Calculated properties

Re4TiSc (F-43m) / r2SCAN / formation energy from the elements: -0.28 eV/atom
Cu3SbTe4 (I-42m) / r²SCAN+D3(BJ) / formation energy from the elements: -0.05 eV/atom
ZnAgGaPt (P4mm) / r2SCAN / formation energy from the elements: -0.14 eV/atom
HgZn2Au6Pt3 (Cmm2) / r²SCAN+D3(BJ) / formation energy from the elements: -0.13 eV/atom
Pt7Sc (Fm-3m) / LDA / formation energy from the elements: -0.54 eV/atom
TiZrCSe (R3m) / LDA / formation energy from the elements: -1.27 eV/atom
Sc6Mg2BO (Fm-3m) / SevenNet-0 (machine-learned potential) / formation energy from the elements: -0.78 eV/atom
Mo2GeSi3 (Amm2) / r²SCAN+SOC / formation energy from the elements: -0.35 eV/atom